At the r2SCAN meta-GGA level, RhIn7Ca4O16 in Pm, #6 shows a volume of 12.3 Å³ per atom.
According to r2SCAN meta-GGA, neutral Vac_O in ThZn4Lu2O4S5 in I-4m2, #119 (O-rich limit) has a formation energy of 7.01 eV.
At the r²SCAN+rVV10 level, the Ga2Ba5(201) surface in Ibam, #72 shows a surface energy of 0.49 J/m².
According to r2SCAN meta-GGA, the CoYSi2(131) surface in Cmcm, #63 (remark: on (131), with the saddle 0.30 eV below the gas) has a barrier to splitting gaseous NH3 in r2SCAN of 0.00 eV.
At the r2SCAN meta-GGA level, Zr3KO2N2 in P6_3/mmc, #194 shows a magnetic moment of 0.00 μB per atom.
According to r²SCAN+rVV10, the W4In3Se11(0001) surface in P321, #150 has an ionization energy of 5.40 eV.
According to r²SCANh, Ga14ZnGeN16 in P-4m2, #115 has a computed band gap of 2.61 eV.
According to r²SCAN+rVV10, K3SiPo3 in C2/c, #15 has a magnetic moment of 0.00 μB per atom.
According to r2SCAN meta-GGA, AlSc2Cu3O6 in R-3c, #167 has a magnetic moment of 0.00 μB per atom.
At the HSE06 with spin-orbit coupling level, kesterite-type CZGeS shows an excess of the least direct gap over the band gap by HSE06 with spin-orbit coupling of 0.00 eV and a narrowing of HSE06's band gap by spin-orbit coupling of 0.00 eV.
According to r2SCAN meta-GGA, Cd6Zr7Tc(BO3)14 in R-3 has a bulk modulus of 143 GPa.
At the DFT (PBEsol) level, Cu2PdLa4Si3HCl in R3m, #160 shows a bulk modulus of 76 GPa.
At the r2SCAN meta-GGA level, Zr6CO2 in P-31m shows a shear modulus of 68 GPa and a Young's modulus of 180 GPa.
According to r2SCAN meta-GGA, AlPt2Sr2 in Fdd2, #43 has a mean surface energy of the equilibrium shape of 0.90 J/m², a share of the equilibrium shape on its main form of face of 37 %, a flatness of the equilibrium shape of 1.07, an elongation of the equilibrium shape of 1.09, a sphericity of the equilibrium shape of 0.96 and a formation energy of a 5 nm particle of -0.787 eV per atom.
At the DFT (PBEsol) level, the Zr2N(101) surface in I4_1/amd, #141 shows a work function of 2.93 eV.
According to r2SCAN meta-GGA, Ir2MnW in P4/mmm, #123 has a largest atomic moment of 3.59 μB, a magnetisation of 0.00 T, a size of the spin polarisation at Fermi level of 0.00 % and a lead of parallel spins over the best other order of -312 meV per magnetic atom.